| Formula | Space group | Case | Method | Remark | Result |
|---|---|---|---|---|---|
| germanium disulfide (GeS2) | Fdd2 | uniaxial strain ∥ [010]: +1.6%, transverse dimensions constant | r2SCAN-L | - | calculated smallest direct gap 2.655 eV |
| Co2MoB4 | Immm | - | PET-OMat-S (machine-learned potential) | - | energy of formation -0.40 eV/atom |
| Sr2FeO2Cl2 | I4/mmm | - | SevenNet-l3i5 (machine-learned potential) | without LO-TO splitting | top optical phonon 484 cm-1 |
| ordered Hg0.5Zn0.5Se0.5Te0.5 | Cc | - | PET-OMAD-S (machine-learned potential) | - | volume 28.0 Å³/atom |